DFT results

We ran r2SCAN+rVV10 on the reaction SiH3CH3(g) → SiH3* + CH3* (dissociative adsorption; SiH3 goes to the Si rest atom and CH3 to the Si adatom) at an adatom and the nearest rest atom (bare Si and bare Si) on clean Si(111)-2×2 with adatoms (1.54 nm² supercell) and found that its ZPVE correction to ΔE‡ referenced to the adsorbed reactants is -0.02 eV, its ZPE correction to the TS energy (relative to separated reactants) is -0.01 eV, its zero-point energy correction to the adsorption energy before reaction is 0.01 eV and its zero-point correction to the reaction energy (from the separated reactants to the product) is 0.03 eV. When the reaction W(CO)6 → W(CO)5* + CO (neutral ligand's displacement) on silanol-terminated SiO₂(101) in the α-cristobalite structure, αOH = 4.9 OH/nm² (single silanols only) (1.63 nm² surface cell) is calculated with r2SCAN+rVV10, the zero-point vibrational contribution to the activation energy out of the adsorbed precursor state is -0.04 eV, the ZPE correction to the transition state energy, referenced to the separated reactants is -0.02 eV, the zero-point energy correction to the adsorption energy before reaction is 0.02 eV and the zero-point vibrational energy (ZPVE) correction to the reaction energy between separated reactants and separated products is -0.05 eV. When the reaction Ge (adatom) + Si (top layer) → Ge (top layer) + Si (adatom) (an adatom's exchange into the top layer) on clean Si₀.₅Ge₀.₅(001)-(2×1) strained to Si (−2.0%) (2.36 nm² surface cell) is calculated with r2SCAN+rVV10 (remark: one random arrangement of the alloy), the zero-point correction to the activation barrier is -0.02 eV and the zero-point energy correction to the reaction energy is -0.01 eV.